Q: What does ωB97M-V/SMD//B3LYP-D4 give for the aqueous cleavage of the Si-N bond of SiH2(NH2)-NHSiH3 (a cluster model of hydrogen-rich nitride or polysilazane) by acid hydrolysis with H3O⁺ (3 further explicit waters, etchant at 1 mol/L, associative path) (remark: this method missed its lab check; in ωB97M-V/SMD it lies below a neighboring minimum, so is no barrier from that side)?
A: The Gibbs energy of the second transition state relative to the separated reactants (H transfer, 25 °C) is -10.2 kJ/mol.

Task: estimate the ωB97M-V//r2SCAN+rVV10 with a CCSD(T) cluster correction result for the reaction PH3(g) + Cl* → PH2* + HCl(g) (exchange with a surface group; the two bonds swap partners) at a surface Ge atom next to Si on Si(001)-2x1:Cl (lateral cell area of 2.36 nm²) (remark: not checked against measurements).
Answer: adsorption energy before reaction (negative if bound) -0.15 eV, reaction energy (from the separated reactants to the separated products) 0.10 eV and reaction energy (from the separated reactants to the adsorbed products, before desorption) 0.37 eV

Q: What does r2SCAN give for an O atom (bonded to 1 In and 3 Zn at 1.94 to 2.11 Å) in amorphous In-Zn oxide (In:Zn = 1:3) (defect-free, quenched sample 1) (remark: such values missed their lab check; a learned potential made the glass)?
A: The quadrupole coupling C_Q of ¹⁷O is 4.31 MHz and the field-gradient asymmetry η is 0.29.

Q: What does HSE06 on r2SCAN+rVV10 geometries give for rutile TiO2–ZrO2 with (101) superlattice ordering (1/1 periodicity in cation planes, stress-free cell of Pc symmetry) (remark: not checked against measurements)?
A: The calculated band gap is 4.08 eV.